TMS-functionalized SiO2(101) (α-cristobalite, 2.4 OTMS and 2.4 OH per nm²), band of the antisymmetric C-H stretch of CH3 bonded to Si (5 modes per cell) at the reacting site after the step O-H* + HfCl4 → O-HfCl3* + HCl, cell covering 1.6 square nanometres by GGA-PBEsol (remark: one of several forms of this termination; the product may have lower forms) -> ⟨d⟩ of the stretching bonds 1.102 Å
(10-10) surface of β-Si3N4 bearing 4.5 NH2 and 4.5 NH per square nanometer, band of the antisymmetric N-H stretch of hydrogen-bonded NH2 bonded to Si (one mode per cell) at the reacting site after the step N-H* + HfCl4 → N-HfCl3* + HCl, cell covering 1.3 square nanometres by r2SCAN+rVV10 (remark: the product may have lower forms) -> ⟨d⟩ of the stretching bonds 1.015 Å, Cartesian interatomic force constant along the bond 40.3 eV/Å², H···N hydrogen-bond length 2.19 Å
bare Ru(0001), band of the symmetric C-H stretch of CH3 bonded to three Ru (one mode per cell) at the reacting site after the step NMe2* → NMe* + CH3* (earlier: NMe2 is adsorbed alone), 1.0 nm² cell by r2SCAN+rVV10 (remark: the product may have lower forms) -> ⟨d⟩ of the stretching bonds 1.116 Å, Cartesian interatomic force constant along the bond 24.8 eV/Å²
Si(110) with adsorbed H covering the rest of the surface, band of the Si-H stretch of SiH bonded to three Si (mixed with the Ge-H stretch of GeH3 bonded to Si; 3 modes per cell) at the reacting site after the step Ge2H6(g) → GeH3* + GeH3* (at two bonded surface atoms (bare Si and bare Ge)), cell covering 1.3 square nanometres by GGA-PBEsol (remark: the product may have lower forms) -> ⟨d⟩ of the stretching bonds 1.507 Å
hydroxylated monoclinic HfO2(-111), with 2.3 terminal OH and 2.3 bridging OH per nm², band of the antisymmetric C-H stretch of CH3 bonded to In (4 modes per cell) at the reacting site after the step O-H* + InMe3 → O-InMe2* + CH4, 1.3 nm² cell by r2SCAN+rVV10 (remark: the product may have lower forms) -> ⟨d⟩ of the stretching bonds 1.092 Å
a-InGaZnO4 surface at a coverage of 6.9 OH/nm², band of the Ga-O stretch of O bonded to Ga and Si (one mode per cell) at the reacting site after the step O-Si(SiCl3)Cl2* + H2O → O-Si(SiCl3)Cl(OH)* + HCl (earlier: Si2Cl6 binds at O-H and loses Cl as HCl; SiCl3 = trichlorosilyl), cell covering 1.2 square nanometres by r2SCAN+rVV10 (remark: one small patch, and a learned potential made the glass; the product may have lower forms) -> ⟨d⟩ of the stretching bonds 1.802 Å, Cartesian interatomic force constant along the bond 16.6 eV/Å², fraction of the band's vibrational character from the assigned motion 49 %
clean Mo(110) surface, band of the C-H stretch of CH bonded to two C and three Mo (the lower in wavenumber of 2 such; one mode per cell) at the reacting site after the step Pt(MeCp)Me3 → Pt(MeCp)Me2* + Me*, cell covering 1.1 square nanometres by r2SCAN+rVV10 (remark: other bonds also changed, which the equation doesn't show; the product may have lower forms) -> ⟨d⟩ of the stretching bonds 1.104 Å, Cartesian interatomic force constant along the bond 27.3 eV/Å²